Simulation summary

* one CH4 molecule on unsupported monolayer h-BN containing a four-vacancy cluster (one N site and its three first neighbors) with substitutional O at its 6 edge sites, TS geometry for crossing the membrane: r2SCAN+rVV10 computed gap between the filled and empty levels at Γ (in a periodic sheet of 68 atoms) 5.38 eV